Calculations on HfRhPdAg (Pmmm) with DFT (LDA) (remark: doubtful: it includes the strain energy of another functional's geometry) yield a formation energy of -0.6 eV/atom.
Calculations on YInSc₄N₆ (C2/m, #12) with AM05 (remark: doubtful: it includes the strain energy of another functional's geometry) yield a formation energy of -1.7 eV/atom.